1. bare cubic TaN(100), distorted, surface Ta atom (bonded to 5 N, and to C of the adsorbate; 0.6 Å below the adsorbate-free surface's top heavy atom) beside reacted hexafluorobutadiene (split into C4F2 (on N and Ta) and 4 × F (on Ta)), coverage 0.65 per nm²: PBEsol ΔSCF on r²SCAN+rVV10 geometries (remark: its lab check passed, but had no case like this; the thin slab distorts; the surface is metastable, as it has a lower form; the slab is probably too thin, so it may be 0.4 eV off; other products may be lower) core-level Ta 4f7/2 binding-energy shift (relative to the substrate's own line) -0.14 eV